Calculations on Ca3Al2In4 (C2/m) with r2SCAN meta-GGA yield a bulk modulus K of 41 GPa. With PET-OMat-S (machine-learned potential), we obtain for tetragonal Fe2NiAl3 (P4/mmm, #123) a bulk modulus K of 166 GPa. Calculations on hexagonal TlYbS2 (P63/mmc, #194) (keeping the CsYbS2 lattice) with HSE06 hybrid DFT yield a bulk modulus K of 30 GPa. Calculations on tetragonal GaMnIr2 (P4/mmm, #123) with MACE-MPA-0 (machine-learned potential) yield a bulk modulus K of 241 GPa. Calculations on orthorhombic CoGa2 (Fddd, #70) with MACE-MPA-0 (machine-learned potential) yield a bulk modulus K of 108 GPa. With SevenNet-0 (machine-learned potential), we obtain for rhombohedral Mg7S3Te4 (R3m, #160) a bulk modulus K of 40 GPa. Calculations on monoclinic Ba2Cu2Te2Se (C2/m, #12) with PET-OMat-S (machine-learned potential) yield a bulk modulus K of 32 GPa. Calculations on orthorhombic CuGe2As3 (Imm2, #44) with PET-OMat-S (machine-learned potential) yield a bulk modulus K of 61 GPa. Calculations on tetragonal MnWB (P4/mbm, #127) (keeping the MoWB lattice) with r2SCAN meta-GGA (remark: doubtful) yield a bulk modulus K of 86 GPa. Calculations on trigonal WNbSi3C5 (P3m1, #156) with PET-OMat-S (machine-learned potential) yield a bulk modulus K of 195 GPa. With GFN1-xTB (tight binding), we obtain for Ag7Ga (Fmmm) a bulk modulus K of 99 GPa. Calculations on orthorhombic KHg2F5 (Immm, #71) with PET-MAD-S 1.6 (machine-learned potential) yield a bulk modulus K of 53 GPa. Calculations on monoclinic SnPbGe3Si (Cc, #9) with SevenNet-0 (machine-learned potential) yield a bulk modulus K of 49 GPa. Calculations on hexagonal Cr2FeN (P63/mmc, #194) with DFT-LDA yield a bulk modulus K of 322 GPa. With DFT (PBEsol), we obtain for tetragonal HfPtMn (I4mm, #107) a bulk modulus K of 164 GPa. With r2SCAN meta-GGA, we obtain for rhombohedral CaPd4In2Sn (R-3m, #166) a bulk modulus K of 102 GPa.